DFT results

compound; symmetry; theory; result
Y₂PtSi₂; C2/m; r2SCAN meta-GGA; "elastic constant (C44) 69.7 GPa; elastic constant (C55) 55.7 GPa; elastic constant (C66) 71.4 GPa; elastic constant (C15) 3.1 GPa; elastic constant (C25) 6.3 GPa; elastic constant (C35) 16.2 GPa"
DyCr4Al8; I4/mmm; r2SCAN meta-GGA; "elastic constant (C11) 236 GPa; elastic constant (C12) 29.4 GPa; elastic constant (C13) 41.5 GPa; elastic constant (C33) 190 GPa; elastic constant (C44) 88.6 GPa; elastic constant (C66) 75.2 GPa"
Ca₂Pt₂Si; C2/c; r2SCAN meta-GGA; "elastic constant (C44) 30.8 GPa; elastic constant (C55) 49.8 GPa; elastic constant (C66) 56.5 GPa; elastic constant (C15) -13.3 GPa; elastic constant (C25) 2.4 GPa; elastic constant (C35) -20.8 GPa"
C10H22Cl2N2O4; P-1; r2SCAN+rVV10; "elastic constant (C44) 2.7 GPa; elastic constant (C55) 9.2 GPa; elastic constant (C66) 5.7 GPa; elastic constant (C14) 0.8 GPa; elastic constant (C15) -3.0 GPa; elastic constant (C16) -2.9 GPa"